Simulation summary

Calculations on CaSn2Se3 (Immm) with r2SCAN+rVV10 shifted to the HSE06 gap yield a refractive index along the a axis at 589 nm of 5.07, a n (E ∥ b, λ = 589 nm) of 4.79 and a real part of the refractive index for E ∥ c at 589 nm of 4.37.

Calculations on CaNa4Si2Te6 (C2) with r2SCAN+rVV10 shifted to the HSE06 gap yield a refractive index n for 589 nm light polarised normal to (001) of 2.49, a refractive index along the a axis at 589 nm of 2.74 and a n (E ∥ b, λ = 589 nm) of 2.74.

With r2SCAN shifted to the HSE06 gap, we obtain for GaK5Sn2 (P2_1/m) a n at 589 nm along the indicatrix axis 32° from the crystallographic c axis of 1.64, a n (E ∥ b, λ = 589 nm) of 2.58 and a refractive index at 589 nm in a direction 21° from the a axis of 2.69.

With r2SCAN shifted to the HSE06 gap, we obtain for AcINa2O6 (P2_1/c) a n at 589 nm along the indicatrix axis 52° from the crystallographic c axis of 1.81, a refractive index at 589 nm in a direction 17° from the a axis of 1.82 and a n (E ∥ b, λ = 589 nm) of 1.83.

With r2SCAN+rVV10 shifted to the HSE06 gap, we obtain for Ce2P6Sr3Th (C2/m) a refractive index at 589 nm in a direction 4° from the a axis of 3.57, a n (E ∥ b, λ = 589 nm) of 3.70 and a RI at 589 nm (close to the ab-plane normal) of 2.97.

With r2SCAN shifted to the HSE06 gap, we obtain for strontium zinc oxide (I-42d) a real part of the refractive index at 589 nm with the electric field perpendicular to c of 1.95 and a real part of the refractive index for E ∥ c at 589 nm of 1.88.

With r2SCAN shifted to the HSE06 gap, we obtain for Hf2N2O (I4/mmm) a real part of the refractive index at 589 nm with the electric field perpendicular to c of 2.37 and a real part of the refractive index for E ∥ c at 589 nm of 2.05.

With r2SCAN+rVV10 shifted to the HSE06 gap, we obtain for Na2SbScSe4 (P2/m) a RI at 589 nm (close to the ab-plane normal) of 3.01, a n (E ∥ b, λ = 589 nm) of 3.84 and a refractive index at 589 nm in a direction 3° from the a axis of 4.25.

Calculations on CsRbAuSb (P21/m) with r2SCAN+rVV10 shifted to the HSE06 gap yield a refractive index at 589 nm in a direction 21° from the a axis of 2.67, a n at 589 nm along the indicatrix axis 41° from the crystallographic c axis of 3.61 and a n (E ∥ b, λ = 589 nm) of 3.90.

With r2SCAN+U+rVV10 shifted to the HSE06 gap, we obtain for Cl6CuRbV (C2) a n at 589 nm along the indicatrix axis 33° from the crystallographic c axis of 1.73, a refractive index at 589 nm in a direction 37° from the a axis of 1.90 and a n (E ∥ b, λ = 589 nm) of 1.92.

Calculations on FeC6O4Cl2·3H2O (C2/c) with r2SCAN+U+rVV10 shifted to the HSE06 gap yield a refractive index at 589 nm in a direction 24° from the a axis of 1.76, a n (E ∥ b, λ = 589 nm) of 1.86 and a n at 589 nm along the indicatrix axis 27° from the crystallographic c axis of 2.20.

Calculations on O12RbTa3Te2 (Pbcm) with r2SCAN shifted to the HSE06 gap yield a refractive index along the a axis at 589 nm of 2.14, a n (E ∥ b, λ = 589 nm) of 2.03 and a real part of the refractive index for E ∥ c at 589 nm of 2.13.

With r2SCAN+U shifted to the HSE06 gap, we obtain for GaMgO4V (Imma) a refractive index along the a axis at 589 nm of 1.91, a n (E ∥ b, λ = 589 nm) of 1.95 and a real part of the refractive index for E ∥ c at 589 nm of 1.99.

Calculations on Ca2O6TaTi (C2/m) with r2SCAN+U shifted to the HSE06 gap yield a n(589 nm) for E ⊥ bc of 2.14, a 589 nm refractive index along an indicatrix axis inclined at 28° to b of 2.38 and a n at 589 nm along the indicatrix axis 28° from the crystallographic c axis of 2.39.

With r2SCAN+rVV10 shifted to the HSE06 gap, we obtain for Br6Rb2SnZn (R-3) a real part of the refractive index at 589 nm with the electric field perpendicular to c of 2.29 and a real part of the refractive index for E ∥ c at 589 nm of 2.24.

Calculations on double perovskite La2MgO6Sn with r2SCAN shifted to the HSE06 gap yield a RI at 589 nm (close to the ab-plane normal) of 2.01, a n (E ∥ b, λ = 589 nm) of 2.02 and a refractive index at 589 nm in a direction 7° from the a axis of 2.04.

With r2SCAN+rVV10 shifted to the HSE06 gap, we obtain for Au2Se4SiSr (I222) a refractive index along the a axis at 589 nm of 3.04, a n (E ∥ b, λ = 589 nm) of 2.74 and a real part of the refractive index for E ∥ c at 589 nm of 2.99.

Calculations on FeRuTe4 (P2/m) with r2SCAN shifted to the HSE06 gap yield a n (E ∥ b, λ = 589 nm) of 4.61, a n at 589 nm along the indicatrix axis 26° from the crystallographic c axis of 5.09 and a refractive index at 589 nm in a direction 26° from the a axis of 5.19.

With r2SCAN shifted to the HSE06 gap, we obtain for Ba2Cu2CmNbO8 (P4/mmm) a real part of the refractive index at 589 nm with the electric field perpendicular to c of 2.99 and a real part of the refractive index for E ∥ c at 589 nm of 2.30.

With r2SCAN+rVV10 shifted to the HSE06 gap, we obtain for Cd2SeTe (I-42d) a real part of the refractive index at 589 nm with the electric field perpendicular to c of 2.85 and a real part of the refractive index for E ∥ c at 589 nm of 2.84.

With r2SCAN+U+rVV10 shifted to the HSE06 gap, we obtain for MnGaICl4 (C2/m) a n (E ∥ b, λ = 589 nm) of 1.77, a refractive index at 589 nm nearly normal to the bc plane of 1.86 and a n at 589 nm along the indicatrix axis 8° from the crystallographic c axis of 1.91.

Calculations on Co2O6SbZn (P1) with r2SCAN+U shifted to the HSE06 gap yield a 589 nm refractive index along an indicatrix axis inclined at 61° to b of 2.01, a n at 589 nm along the indicatrix axis 21° from the crystallographic c axis of 2.28 and a refractive index at 589 nm in a direction 26° from the a axis of 2.38.

With r2SCAN shifted to the HSE06 gap, we obtain for LaO6SbZr (P312) a real part of the refractive index at 589 nm with the electric field perpendicular to c of 1.97 and a real part of the refractive index for E ∥ c at 589 nm of 1.90.

Calculations on Br6MgMn (P-31m) with r2SCAN+U+rVV10 shifted to the HSE06 gap yield a real part of the refractive index at 589 nm with the electric field perpendicular to c of 1.58 and a real part of the refractive index for E ∥ c at 589 nm of 2.29.

With r2SCAN shifted to the HSE06 gap, we obtain for NaTaSeS (P63mc) a real part of the refractive index at 589 nm with the electric field perpendicular to c of 4.82 and a real part of the refractive index for E ∥ c at 589 nm of 3.20.

With r2SCAN shifted to the HSE06 gap+SOC, we obtain for bismuth telluride chloride (P6_3mc) a real part of the refractive index at 589 nm with the electric field perpendicular to c of 3.73 and a real part of the refractive index for E ∥ c at 589 nm of 3.19.

Calculations on rubidium iron molybdate (P-3) with r2SCAN+U shifted to the HSE06 gap yield a real part of the refractive index at 589 nm with the electric field perpendicular to c of 1.96 and a real part of the refractive index for E ∥ c at 589 nm of 1.98.

With r2SCAN+U+rVV10 shifted to the HSE06 gap, we obtain for Br6K4V (R-3c) a real part of the refractive index at 589 nm with the electric field perpendicular to c of 1.73 and a real part of the refractive index for E ∥ c at 589 nm of 1.74.

Calculations on AgAlGeTe4 (I-4) with r2SCAN+rVV10 shifted to the HSE06 gap yield a real part of the refractive index at 589 nm with the electric field perpendicular to c of 4.24 and a real part of the refractive index for E ∥ c at 589 nm of 4.28.

With r2SCAN+U shifted to the HSE06 gap, we obtain for F4MnTl (C2/c) a refractive index at 589 nm in a direction 7° from the a axis of 1.79, a n (E ∥ b, λ = 589 nm) of 1.81 and a RI at 589 nm (close to the ab-plane normal) of 1.83.

Calculations on LaS4SiTl (P2_1) with r2SCAN+rVV10 shifted to the HSE06 gap yield a refractive index at 589 nm in a direction 37° from the a axis of 2.48, a n (E ∥ b, λ = 589 nm) of 2.51 and a n at 589 nm along the indicatrix axis 19° from the crystallographic c axis of 2.53.

Calculations on Br4I2ThTl2 (C2/m) with r2SCAN shifted to the HSE06 gap+SOC yield a n (E ∥ b, λ = 589 nm) of 2.14, a n(589 nm) for E ⊥ bc of 2.17 and a real part of the refractive index for E ∥ c at 589 nm of 2.19.